First-principles data

Within LAK on r²SCAN geometries, a Zn atom (with a share of the trapped electrons; neighbours O at 1.95, 1.99 and 2.11 Å; nearest metal Zn at 2.52 Å; 2.46 Å from the defect) at an O vacancy holding one H (charge -1; as H on metal; the missing O was bonded to 1 Ga and 3 Zn; nearest metals Zn at 2.0 Å, Ga at 2.2 Å, Zn at 2.5 Å, Zn at 2.5 Å and Zn at 2.7 Å) in low-density amorphous InGaZnO₄ (5.53 g/cm³) (remark: such values missed their lab check; a learned potential made the glass; it may ionize in a larger cell; metals trap two of the electrons, and in HSE06 such forms are almost never as stable as charge +1) is found to have a ⁶⁷Zn quadrupole coupling constant (C_Q) of 31.6 MHz and a quadrupole asymmetry parameter η of 0.35.